Simulation summary

We ran r2SCAN+SOC on FeAlPb [I4mm, #107] and found that its density of electronic states g(E) within roughly 0.2 eV on either side of the Fermi level is 0.525 states/eV per atom, its maximum local spin moment is 2.646 μ_B and its largest orbital moment magnitude on any atom is 0.080 μ_B.